Simulation summary

the transition state of the gas-phase protolysis Mo(CH3O)F5 + CH3OH → Mo(CH3O)2F4 + HF, singlet path by ωB97X-D3(BJ) → breaking Mo–F bond length 2.37 Å, Mayer bond order of the breaking Mo–F bond 0.41, breaking H–O bond length 1.29 Å, Mayer bond order of the breaking H–O bond 0.33, r(Mo–O) for the bond being formed 2.06 Å, Mayer bond index for the forming Mo-O bond 0.69
bare Cu(111), C atom (bonded to 3 H and N; one of 6 alike) of intact adsorbed As(NMe2)3, coverage 1.14 per nm² by r2SCAN ΔSCF on r2SCAN+rVV10 geometries (remark: not checked against measurements; the hole is probably overscreened in this small cell) → core-level C 1s binding-energy shift (relative to C bonded to 3 H and N in gaseous As(NMe2)3, after adding the adsorbate-free surface's work function) -0.29 eV, final-state (screening) part of the C 1s shift (relative to C bonded to 3 H and N in gaseous As(NMe2)3, after adding the adsorbate-free surface's work function) -1.96 eV
the reaction AlH(CH3)2F* + RuF4* → Al(CH3)2F* + RuHF4* on Al/Ru-terminated RuAl(110) by RPBE//rev-vdW-DF2 (remark: this method puts whole depositions too far uphill) → energy change of the surface reaction, each species adsorbed on its own -0.07 eV
OH-covered a-InGaZnO4 with 6.9 OH sites per nm², reaction OH* + H2S → SH* + H2O (surface group's replacement), simulation cell of area 1.16 nm² by rev-vdW-DF2//r2SCAN+rVV10 (remark: not checked against measurements; a higher saddle may lie on the way; one patch of a glass that a learned potential made; other bonds change too; the saddle covers only a later part of the step; the saddle covers only part of the step) → reverse activation energy (largest rise from a minimum to a saddle point) 0.70 eV
NH3 adsorbed on Sc/Si-terminated ScSi(010) (axes c < a < b) by RPBE//rev-vdW-DF2 (remark: the same calculation in rev-vdW-DF2 missed its lab check on binding energies) → adsorption Gibbs free energy ΔG_ads(T, p) at T = 200 °C and p = 10 Pa, harmonic approximation 0.40 eV, adsorption Gibbs free energy ΔG_ads(T, p) at T = 300 °C and p = 10 Pa, harmonic approximation 0.61 eV, adsorption Gibbs free energy ΔG_ads(T, p) at T = 400 °C and p = 10 Pa, harmonic approximation 0.81 eV
clean (0001) surface of cobalt, C atom (bonded to H and 2 C, and to 2 Co of the surface; one of 2 alike) of intact adsorbed RuCp2, coverage = 1.19/nm2 by r2SCAN ΔSCF on r2SCAN+rVV10 geometries (remark: not checked against measurements; partly dissociated, with a bond stretched by over 18%; at best metastable, as a reacted form is lower) → C 1s CLS (reference: C bonded to H, 2 C and Ru in RuCp2 gas, adsorbate-free surface WF added) -0.81 eV, initial-state part of the C 1s shift (relative to C bonded to H, 2 C and Ru in gaseous RuCp2, after adding the adsorbate-free surface's work function) 1.90 eV, final-state (screening) part of the C 1s shift (relative to C bonded to H, 2 C and Ru in gaseous RuCp2, after adding the adsorbate-free surface's work function) -2.71 eV
a 5-atom Pd cluster on bare NiAl(110), lowest flat-lying form by r2SCAN+rVV10 → shortest Pd-Pd bond length in the cluster 2.76 Å, shortest adsorbate–Al(surface) distance 2.42 Å, cluster charge by Bader (QTAIM) partitioning -3.92 e, cluster net spin magnetic moment from Hirshfeld analysis 0.0 Bohr magnetons, adhesion energy relative to the free cluster frozen in its supported geometry (positive = bound) 14.95 eV
α-cristobalite SiO2(101) with 2.4 OSiMe3 and 2.4 OH per nm², C atom (in a molecule with no bond to the surface; bonded to 2 H, C and Zn; one of 2 alike) of intact adsorbed ZnEt2, coverage 0.61 per nm² by r2SCAN ΔSCF on r2SCAN+rVV10 geometries (remark: not checked against measurements; one of several forms of this termination) → carbon 1s core-level binding energy shift relative to C with 2 H, C and Zn neighbours in gaseous diethylzinc -1.25 eV, ΔBE_initial(C 1s) vs C bonded to 2 H, C and Zn in gas-phase ZnEt2 -0.38 eV, final-state (screening) part of the C 1s shift (relative to C bonded to 2 H, C and Zn in gaseous ZnEt2) -0.87 eV
Re + Os system (two neutral atoms in free space), b = 0 trajectory on the lowest electronic state found, as a function of relative translational energy by scalar-relativistic CCSD(T) (remark: not checked against measurements; lacks spin-orbit coupling, which matters here; less sure, as one determinant describes the pair poorly) → r_min at 1 eV 1.753 Å, r_min at 3 eV 1.698 Å
wurtzite AlN in P63mc, B on Al's site next to S on N's site, charge 0, spin 1/2, about Cs symmetry by PBEsol on HSE06 geometries (remark: this charge is never the stable one) → total net spin on aluminum atoms 0.30 electrons, total net spin on boron atoms 0.41 electrons, total net spin on nitrogen atoms 0.27 electrons, total net spin on sulfur atoms 0.02 electrons
reaction Al(C2H5)2(acac)* → Al(C2H5)2* + acac* on Al-terminated Ni2Al3(10-11), acac: acetylacetonate by harmonic transition-state theory on optB88-vdW//rev-vdW-DF2 (remark: the same calculation in rev-vdW-DF2 missed its lab check on barriers; no saddle was found on the path) → lg(k_fwd/s⁻¹) at 200 °C 2.5, lg(k_fwd/s⁻¹) at 300 °C 4.6, lg(k_fwd/s⁻¹) at 400 °C 6.1, log10 of the backward rate constant in site⁻¹ s⁻¹ at 300 °C and unit coverages 8.5, log10 of the reactive sticking coefficient at 300 °C 0.0
β-gallium oxide in C2/m, substitutional Li on the Ga site adjacent to substitutional Sn on the Ga site, ground-state configuration in each charge state by HSEsol (remark: the supercell may bias an open shell's anisotropy; not checked against measurements) → lowest principal value of the force dipole tensor at defect charge q = +1, Fermi level at the top of the valence band (positive when it dilates the crystal) 5.1 eV, intermediate principal value of the force dipole tensor (elastic dipole, positive for dilation of the crystal) in the +1 charge state, EF at the valence band top 9.8 eV, highest elastic dipole principal value for the defect with charge +1, Fermi level at the top of the valence band (expansion positive) 13.6 eV
amorphous multicomponent oxide with In, Ga and Zn cations in a mole ratio of 5:1:6, In atom (bonded to 6 O at 2.08 to 2.35 Å), non-defective cell, melt-quench realization 7 by HSE06 on r2SCAN geometries (remark: such values missed their lab check, which had only other elements; a learned potential made the glass) → indium-115 quadrupolar coupling C_Q -211 MHz
HfSiO4 (hafnium silicate) in I4_1/amd, Si-on-Hf antisite adjacent to a Si-on-Hf antisite, ground-state configuration in each charge state by HSEsol (remark: the supercell may bias an open shell's anisotropy; not checked against measurements) → linear strain dependence of the formation energy under in-plane biaxial tension on (001), defect charge +1, Fermi level pinned at the valence band edge -108 meV/%, lowest slope of formation energy vs. tensile strain among defect orientations, uniaxial stress along [100], charge +1, Fermi level at the valence band maximum -55 meV/%, maximum strain derivative of the defect formation energy over orientations, uniaxial tension along [100], charge state +1, Fermi level at the VBM -47 meV/%
P substituting for Al at the coincidence interface of IrAl(110) with O-terminated α-quartz SiO2(0001), one solute atom per 1.27 nm², matched at 10:6 surface cells, rotated by 0°, SiO2 strained by 1.4% and -0.6% by RPBE (remark: the same calculation in r2SCAN missed its lab check; an idealized interface, with no sites tried inside the SiO2; the partner has distorted; the conductor would break within itself first; the fracture surfaces are metastable; the bare oxygen-rich face may have a lower form) → Rice-Wang change in work of separation per solute atom, solute on the IrAl fracture surface (negative if embrittling) -1.70 eV
interstitial Co atom in a-SiO2 with an OH:Si ratio of 1:6, charge state q = +2, lowest-energy site per supercell, averaged over supercells by r²SCAN (remark: this method missed its lab check; the glass is a bond-switching model) → nearest-neighbor distance of Co 2.03 Å